formula  case  theory  remark  greatest recoil energy of any of the slab's Cl atoms [eV]  greatest recoil energy of any of the slab's H atoms [eV]
α-quartz SiO2(0001) with 9.7 geminal silanols per nm², after 6.3 exchanges per nm² of OH for Cl  one impact of a neutral 25 eV Ar atom, incident along the normal, on a line that passes 1.52 Å from Cl 0.7 Å above the top and 1.33 Å from O 2.2 Å below the top, slab at 0 K  r2SCAN molecular dynamics  one trajectory, not a mean  3.36  0.30